formula & space group & system & method & remark & highest phonon wavenumber at q = 0 (without LO–TO splitting) [1/cm] \\
\hline
GeSi2 & P-3m1 & ε_biax = +3.6% in the (0001) plane, all other strains zero & Tersoff (force field) & without LO-TO splitting & 486 \\